Simulation summary

* (2×1)-reconstructed Si(100) surface with each dimer atom capped by a single H, band of the Ru-C stretch of CH bonded to two C and Ru (the higher in wavenumber of 2 such; one mode per cell) at the reacting site after the step Si-H* + RuCp2 → Si-Ru(C5H5)* + CpH, cell area 1.2 nm²: GGA-PBEsol (remark: not checked against measurements; the product may have lower forms; rough, from few k-points) infrared intensity (per cell, summed over both in-plane directions) 16 km/mol
* amorphous SiO2 surface model (OH coverage = 4.1 nm⁻²), band of the O-H stretch of hydrogen-bonded OH bonded to Hf and Si (one mode per cell) at the reacting site before the step O-H* + O-HfCl3* → (O)2HfCl2* + HCl (earlier: HfCl4 binds at O-H and loses Cl as HCl), cell area 1.5 nm²: GGA-PBEsol (remark: not checked against measurements; one small patch, and a learned potential made the glass) infrared intensity (per cell, field normal to the surface) 81 km/mol
* (0001) face of beta-Si3N4 carrying 6.0 NH2 sites and 6.0 NH sites per nm², band of the antisymmetric Si-N stretch of NH bonded to two Si (one mode per cell) at the reacting site after the step N-H* + SiMe3Cl → N-SiMe3* + HCl, cell area 1.5 nm²: r2SCAN+rVV10 (remark: not checked against measurements; the product may have lower forms) infrared intensity (per cell, field normal to the surface) 120 km/mol